Computed values

Compound  Case  Functional  Remark  Hirshfeld magnetic moment of Zn [Bohr magnetons]  Total magnetic moment [Bohr magnetons]
single zinc adatom on suspended monolayer HfSe2 (1T polytype) without defects  at the energy maximum along the penetration reaction coordinate  r2SCAN+rVV10  the spin state depends on the k-mesh  0.00  0
single zinc adatom on suspended monolayer TiS2 (1T polytype) without defects  at the relaxed adatom position  r2SCAN+rVV10  the spin state depends on the k-mesh  0.01  0.98
single zinc adatom on suspended monolayer ZrS2 (1T polytype) without defects  at the relaxed adatom position  r2SCAN+rVV10  the spin state depends on the k-mesh  0.03  2